{"formula": "tetragonal CoGe₂IrLa", "sg": "I4̄m2", "case": "neutral Co antisite on the Ge site (CoGe), 25-atom cell", "xc": "PBEsol", "average DOS within approximately ±0.4 eV of the Fermi level [states/eV per atom]": 0.690, "spin polarization near the Fermi level [%]": -2.90, "total magnetization of the cell [μ_B]": 0.297, "maximum spin magnetic moment on a single atom [μ_B]": 0.271}